α-cristobalite SiO2(101) with 4.9 single silanols per nm², reaction O-Si(SiCl3)Cl2* + NH3 → O-SiCl2(NH2)* + SiHCl3 (co-reactant's ligand exchange; following O-H* + Si2Cl6 → O-Si(SiCl3)Cl2* + HCl; the grafted Si is bonded to one O of the surface; SiCl3 = trichlorosilyl), 1.63 nm² cell by r2SCAN+rVV10 (remark: not checked against measurements) → adsorption energy before reaction (negative if bound) -0.72 eV, reaction energy (from the separated reactants to the separated products) -0.53 eV, reaction energy (from the separated reactants to the separated products, at the best site found) -0.87 eV, reaction energy (from the separated reactants to the adsorbed products, before desorption) -1.05 eV, desorption energy of the gaseous product 0.52 eV
Si(100)-(2×1), with one H on each dimer atom, reaction Si-H* + Ni(iPr-amd)2 → Si-Ni(iPr-amd)* + HiPr-amd (ligand exchange on a hydrogen-ended surface; iPr-amd = N,N'-diisopropylacetamidinato), 1.18 nm² cell by RPBE//r2SCAN+rVV10 (remark: not checked against measurements) → adsorption energy before reaction (negative if bound) 0.77 eV, reaction energy (from the separated reactants to the separated products) -0.15 eV, reaction energy (from the separated reactants to the separated products, at the best site found) -0.47 eV, reaction energy (from the separated reactants to the adsorbed products, before desorption) 1.59 eV, desorption energy of the gaseous product -1.74 eV